{"formula": "rock salt magnesium oxide", "case": "C_O defect, μ_tot(q = +6) = 0 μB, μ_tot(q = +5) = 1 μB", "xc": "DFT (r2SCAN)", "remark": "it has rearranged away from the named sites; one charge is never the lowest (negative U); an unsure charge correction; one charge would lose its carrier to a band; such values missed their lab check", "effective phonon energy ħΩ in charge state +6, along the +6/+5 configuration coordinate [meV]": 64, "reorganisation energy λ for q = +5, starting at the q = +6 equilibrium geometry [eV]": 2.13, "dimensionless Huang–Rhys coupling constant S for the defect relaxing in charge state +5 from its charge +6 geometry": 29, "effective phonon energy ħΩ in charge state +5, along the +6/+5 configuration coordinate [meV]": 71, "luminescence band width at 0 K for capture of an electron by the defect with charge +6 [eV]": 0.76}
{"formula": "monoclinic gallium oxide", "case": "Br_O defect, O site in a shell of 3 Ga, mean radius 1.91 Å, charge states +3 and +2 with net moments of 0 μB and 1 μB respectively", "xc": "DD-r2SCAN", "remark": "one charge is never the lowest (negative U); one vibration describes it poorly; such values missed their lab check", "effective phonon energy ħΩ in charge state +3, along the +3/+2 configuration coordinate [meV]": 46, "dimensionless Huang–Rhys coupling constant S for the defect relaxing in charge state +2 from its charge +3 geometry": 120, "effective phonon energy ħΩ in charge state +2, along the +3/+2 configuration coordinate [meV]": 23, "luminescence band width at 0 K for capture of an electron by the defect with charge +3 [eV]": 0.72}